First-principles data

crystal & symmetry & case & theory & remark & result \\
\hline
Sc3RhIn3Sn2 & P-62m & (10-10) surface, 6.3 Å film & HISS & doubtful: it includes the strain energy of another functional's geometry & surface energy 0.92 J/m2 \\
orthorhombic Cr$_2$NiB$_2$ & Immm & (100) face, 10.6 Å thick film & PBEsol & - & work function 4.72 eV \\
tetragonal VNi$_2$Si$_3$ & P-4m2 & - & HSE06 & - & density of states within about 0.4 eV of the Fermi level 0.426 states/eV per atom \\
BaMgAuZn & R3m & - & LDA & - & density of states within about 0.2 eV of the Fermi level 0.528 states/eV per atom; mean Fermi velocity 5.923 10⁵ m/s \\
BaLa2Co & P-3m1 & (11-20) surface, 6.1 Å film & PBEsol & doubtful: this method may have relaxed the cell to another structure than the given one & work function 2.71 eV \\
orthorhombic Pb$_2$CdS$_3$ & Cmcm & (001) face, 5.8 Å thick film & PET-OMAD-S (machine-learned potential) & - & surface energy 0.16 J/m2 \\
monoclinic CdZn$_5$Se$_6$ & Cm & P$_{\mathrm{Se}}$ (site 1 of 6), sublattice concentration 1/18 & r²SCAN & - & lattice constant a 15.07 Å; lattice constant b 4.014 Å; lattice constant c 9.689 Å; mean distance from the doped site to its 4 nearest neighbours 2.322 Å; change in volume per atom -0.890 % \\
double perovskite Sr$_2$GdRuO$_6$ & - & O$_{\mathrm{i}}$ (q = 0), 40-atom supercell, referenced to the pure elements & HSE06 & not the ground state; doubtful: it includes the strain energy of another functional's geometry & defect formation energy 1.38 eV \\
tetragonal BaCuSi$_2$O$_6$ & I4/mmm & H$_{\mathrm{i}}$ (q = 0), supercell of 40 atoms & HSE06 & doubtful & computed widest gap near the Fermi level 2.453 eV \\
KRhSe2 & R3m & (11-20) surface, 7.7 Å film & WC & - & ionization energy 3.48 eV \\
VAu3 & P63/mmc & (0001) surface, 6.9 Å film & MS-PBEl & not the ground state & work function 4.64 eV \\
orthorhombic TiMo$_3$ & Immm & (010) face, 4.4 Å thick film & r²SCAN & - & density of states within about 0.2 eV of the Fermi level 1.379 states/eV per atom \\